First-principles data

crystal; space group; system; functional; remark; total spin-up minus spin-down population of the Al atoms [electrons]; total spin-up minus spin-down population of the Ca atoms [electrons]; total spin-up minus spin-down population of the N atoms [electrons]; total spin-up minus spin-down population of the O atoms [electrons]
α-aluminum oxide; R-3c, rhombohedral; calcium substitutional on aluminum next to a nitrogen substitutional on oxygen, q = +1, S = 1/2, approximately C1 symmetry; HSE06; this charge is never the stable one; 0.03; 0.00; 0.59; 0.38